Calculated properties

r2SCAN gives intermetallic MnNi2 (I4_1/amd, no. 141) a bulk modulus B of 174 GPa.